Simulation summary

compound; theory; remark; rate per path of hopping on the terrace (25 °C) [s⁻¹]; rate per path of hopping on the terrace (100 °C) [s⁻¹]; rate per path of hopping on the terrace (250 °C) [s⁻¹]; rate per path of hopping on the terrace (400 °C) [s⁻¹]
individual Co adatom at the Cu(111) B-step with triangular microfacets; transition-state theory on r2SCAN+rVV10; "this method missed its lab check on barriers; only a scale, as the barrier is under 3 kT"; 5.6e+11; 7.3e+11; 9.8e+11; 1.2e+12